tetragonal Ga4V2Zr(101) surface [I4/mmm, #139], t_film = 12.0 Å / DFT (LDA) / work function φ 4.86 eV
monoclinic CrMnSe4 [P2/m, #10] / rVV10 / magnetization M 0.87 μB/atom
trigonal C5NbSi3W [P3m1, #156], neutral carbon vacancy (site 4 of 5), 40-atom cell, μ_i = μ_i(pure element) / N12 (remark: doubtful: it includes the strain energy of another functional's geometry) / defect formation enthalpy ΔH_f 0.15 eV
tetragonal Ge4InLa2Pt3 [P-4m2, #115], neutral germanium vacancy (site 3 of 3), 30-atom cell, μ_i = μ_i(pure element) / DFT-HSE06 (remark: doubtful: it includes the strain energy of another functional's geometry) / defect formation enthalpy ΔH_f 1.26 eV
CaCl4CsRb, film, in (100) orientation,, ~8 Å thick, outermost Ca replaced by Cd / DFT-HSE06 / calculated VBM–CBM gap 4.37 eV
monoclinic In2N7Sc4Y [C2/m, #12], lutetium substitutional on scandium (site 1 of 2), 8.33% Lu doping / DD-r2SCANH / calculated max. energy gap near E_F 2.025 eV / calculated E_gap (HOMO-LUMO) 2.025 eV
rhombohedral Ba2N(10-11) surface [R-3m, #166], t_film = 13.4 Å / DFT-r2SCAN / work function φ 2.03 eV
In4GeS3 [I4/mmm], neutral In vacancy (next to 1 Ge and 5 S), 32-atom cell, from the pure elements / DFT-HSE06 (remark: doubtful: it includes the strain energy of another functional's geometry) / defect formation enthalpy ΔH_f 0.07 eV
monoclinic CdHRb2Sb [P2_1/m, #11] / PET-OMat-S (machine-learned potential) / bulk modulus 12 GPa
tetragonal AlGa3Li4Pt4Ti4 [I4mm, #107] / PET-OMAD-S (machine-learned potential) / formation energy from the elements -0.52 eV per atom
monoclinic Ca3Nb2O8 [C2/m, #12] / MVS / average electron effective mass 0.73 m0
tetragonal CoLaSb2(100) surface [P4/nmm, #129], t_film = 10.9 Å / PET-OMat-S (machine-learned potential) / E_surf 0.75 J m⁻²